Computed values

A free-standing 1.89 nm thick (111) film of Al3Sc (Pm-3m) (8 atomic layers, with 3.5 H atoms/nm² adsorbed in an ordered layer on the top face, 300 K, current along [1-21]) was studied in PBEsol on rescaled r2SCAN geometries (remark: not checked against measurements), where its ballistic conductance per unit width at E − E_F = -0.2 eV equals 9.95 G₀/nm, its ballistic conductance per unit width at E − E_F = -0.1 eV equals 8.75 G₀/nm, its ballistic conductance per unit width at E − E_F = +0.1 eV equals 9.11 G₀/nm and its ballistic conductance per unit width at E − E_F = +0.2 eV equals 9.07 G₀/nm.
Within RPBE on rescaled r2SCAN geometries, an unsupported 0.74-nm-thick nanosheet with (111) faces, made of nickel monoaluminide (Pm-3m) (9 atomic layers, both faces Al-terminated, 300 K, current along [1-21]) (remark: not checked against measurements) is found to have a ballistic electrical conductance per unit transverse length of 9.83 G₀/nm, a conductance per unit cross-section in the ballistic limit of 1.01 ×10¹⁵ S/m², a (G_bal/A)/(G_bal/A)_bulk of 0.992 and a conductivity relative to bulk at the same constant relaxation time of 0.800.
An unsupported 0.64-nm-thick nanosheet with (100) faces, made of titanium(III) nitride (Fm-3m) (3 atomic layers, with 5.6 H atoms/nm² adsorbed in an ordered layer on the top face, 300 K, current along [011]) was studied in r2SCAN meta-GGA (remark: not checked against measurements; the adsorbed layer is unstable against desorbing as molecules), where its ballistic conductance per unit width at E − E_F = -0.2 eV equals 7.53 G₀/nm, its ballistic conductance per unit width at E − E_F = -0.1 eV equals 7.39 G₀/nm, its ballistic conductance per unit width at E − E_F = +0.1 eV equals 7.92 G₀/nm and its ballistic conductance per unit width at E − E_F = +0.2 eV equals 9.09 G₀/nm.
An unsupported 0.66-nm-thick nanosheet with (100) faces, made of cobalt monosilicide (P213) (12 atomic layers, both faces Co/Si-terminated and cut 0.87 Å above the next Co/Si layer, 300 K, current along the more conductive in-plane <100> axis) was studied in PBEsol on rescaled r2SCAN geometries (remark: not checked against measurements; functionals differ widely on its moments), where its ballistic electrical conductance per unit transverse length equals 3.44 G₀/nm, its conductance per unit cross-section in the ballistic limit equals 0.405 ×10¹⁵ S/m², its (G_bal/A)/(G_bal/A)_bulk equals 5.35, its conductivity relative to bulk at the same constant relaxation time equals 4.71 and its majority-spin fraction of the ballistic conductance equals 47 %.
An unsupported 0.81-nm-thick nanosheet with (111) faces, made of rhodium monosilicide (P213) (12 atomic layers, unlike faces with the top one Rh-terminated and cut 0.81 Å above the next Si layer, 300 K, current along [10-1]) was studied in PBEsol + non-self-consistent spin-orbit coupling on rescaled r2SCAN geometries (remark: not checked against measurements; very sensitive to the Fermi level), where its ballistic electrical conductance per unit transverse length equals 2.68 G₀/nm, its conductance per unit cross-section in the ballistic limit equals 0.257 ×10¹⁵ S/m², its (G_bal/A)/(G_bal/A)_bulk equals 2.59 and its conductivity relative to bulk at the same constant relaxation time equals 1.27.
Within PBEsol + non-self-consistent spin-orbit coupling on rescaled r2SCAN geometries, an unsupported 2.2-nm-thick nanosheet with (111) faces, made of elemental rhodium (Fm-3m) (10 atomic layers, 300 K, current along [1-21]) (remark: not checked against measurements; functionals differ widely on its moments) is found to have a ballistic electrical conductance per unit transverse length of 52.0 G₀/nm, a conductance per unit cross-section in the ballistic limit of 1.84 ×10¹⁵ S/m², a (G_bal/A)/(G_bal/A)_bulk of 0.810 and a conductivity relative to bulk at the same constant relaxation time of 0.656.
Within RPBE on rescaled r2SCAN geometries, an unsupported 0.18-nm-thick nanosheet with (100) faces, made of copper (Fm-3m) (1 atomic layer, 300 K, current along [011]) (remark: not checked against measurements) is found to have a ballistic electrical conductance per unit transverse length of 3.11 G₀/nm, a conductance per unit cross-section in the ballistic limit of 1.31 ×10¹⁵ S/m², a (G_bal/A)/(G_bal/A)_bulk of 1.17 and a conductivity relative to bulk at the same constant relaxation time of 1.32.
An unsupported 0.62-nm-thick nanosheet with (111) faces, made of nickel disilicide (Fm-3m) (6 atomic layers, both faces Si-terminated and cut 0.78 Å above the next Ni layer, with 8 F atoms/nm² adsorbed in an ordered layer on the top face, 300 K, current along [1-21]) was studied in PBEsol on rescaled r2SCAN geometries (remark: not checked against measurements), where its ballistic electrical conductance per unit transverse length equals 5.67 G₀/nm, its conductance per unit cross-section in the ballistic limit equals 0.706 ×10¹⁵ S/m², its (G_bal/A)/(G_bal/A)_bulk equals 1.16 and its conductivity relative to bulk at the same constant relaxation time equals 1.20.
Within r2SCAN meta-GGA, an unsupported 0.49-nm-thick nanosheet with (100) faces, made of dinickel silicide (Pnma) (12 atomic layers, both faces Ni-terminated and cut 0.63 Å above the next Ni layer, 300 K, current along [001]) (remark: not checked against measurements) is found to have a ballistic conductance per unit width at E − E_F = -0.2 eV of 4.95 G₀/nm, a ballistic conductance per unit width at E − E_F = -0.1 eV of 4.45 G₀/nm, a ballistic conductance per unit width at E − E_F = +0.1 eV of 4.43 G₀/nm and a ballistic conductance per unit width at E − E_F = +0.2 eV of 4.27 G₀/nm.
Within RPBE on rescaled PBEsol geometries, an unsupported 1.73-nm-thick nanosheet with (100) faces, made of cobalt metal (Fm-3m) (10 atomic layers, 300 K, current along [001]) (remark: not checked against measurements) is found to have a ballistic electrical conductance per unit transverse length of 32.9 G₀/nm, a conductance per unit cross-section in the ballistic limit of 1.43 ×10¹⁵ S/m², a (G_bal/A)/(G_bal/A)_bulk of 0.873, a conductivity relative to bulk at the same constant relaxation time of 0.869 and a majority-spin fraction of the ballistic conductance of 34 %.
A free-standing 0.71 nm thick (110) film of CuAl2 (I4/mcm) (7 atomic layers, both faces Al-terminated and cut 0.77 Å above the next Cu layer, 300 K, current along [1-1-1]) was studied in PBEsol on rescaled r2SCAN geometries (remark: not checked against measurements), where its ballistic electrical conductance per unit transverse length equals 10.0 G₀/nm, its conductance per unit cross-section in the ballistic limit equals 1.10 ×10¹⁵ S/m², its (G_bal/A)/(G_bal/A)_bulk equals 1.12 and its conductivity relative to bulk at the same constant relaxation time equals 1.02.
An unsupported 0.64-nm-thick nanosheet with (110) faces, made of IrAl (Pm-3m) (3 atomic layers, with 7.9 H atoms/nm² adsorbed in an ordered layer on the top face, 300 K, current along [1-10]) was studied in RPBE on rescaled r2SCAN geometries (remark: not checked against measurements), where its ballistic electrical conductance per unit transverse length equals 4.19 G₀/nm, its conductance per unit cross-section in the ballistic limit equals 0.505 ×10¹⁵ S/m², its (G_bal/A)/(G_bal/A)_bulk equals 1.57, its conductivity relative to bulk at the same constant relaxation time equals 1.08 and its G_bal/G_bal,clean along the same crystal direction equals 0.590.
Within r2SCAN meta-GGA, an unsupported 1.88-nm-thick nanosheet with (110) faces, made of cobalt disilicide (Fm-3m) (10 atomic layers, 300 K, current along [1-10]) (remark: not checked against measurements) is found to have a ballistic electrical conductance per unit transverse length of 16.0 G₀/nm, a conductance per unit cross-section in the ballistic limit of 0.659 ×10¹⁵ S/m², a (G_bal/A)/(G_bal/A)_bulk of 0.825 and a conductivity relative to bulk at the same constant relaxation time of 0.707.
Within RPBE on rescaled PBEsol geometries, an unsupported 1.84-nm-thick nanosheet with (100) faces, made of cobalt monoaluminide (Pm-3m) (13 atomic layers, both faces Al-terminated, 300 K, current along [010]) (remark: not checked against measurements) is found to have a ballistic electrical conductance per unit transverse length of 12.6 G₀/nm, a conductance per unit cross-section in the ballistic limit of 0.523 ×10¹⁵ S/m², a (G_bal/A)/(G_bal/A)_bulk of 1.12, a conductivity relative to bulk at the same constant relaxation time of 1.18 and a majority-spin fraction of the ballistic conductance of 73 %.
Within PBEsol on rescaled r2SCAN geometries, an unsupported 0.66-nm-thick nanosheet with (100) faces, made of columbium (Im-3m) (4 atomic layers, 300 K, current along [001]) (remark: not checked against measurements; functionals differ widely on its moments) is found to have a ballistic conductance per unit width at E − E_F = -0.2 eV of 9.56 G₀/nm, a ballistic conductance per unit width at E − E_F = -0.1 eV of 10.7 G₀/nm, a ballistic conductance per unit width at E − E_F = +0.1 eV of 11.1 G₀/nm and a ballistic conductance per unit width at E − E_F = +0.2 eV of 11.2 G₀/nm.
Within PBEsol on rescaled r2SCAN geometries, an unsupported 1.17-nm-thick nanosheet with (110) faces, made of gold (Fm-3m) (8 atomic layers, 300 K, current along [001]) (remark: not checked against measurements) is found to have a ballistic electrical conductance per unit transverse length of 11.0 G₀/nm, a conductance per unit cross-section in the ballistic limit of 0.739 ×10¹⁵ S/m², a (G_bal/A)/(G_bal/A)_bulk of 0.837 and a conductivity relative to bulk at the same constant relaxation time of 0.695.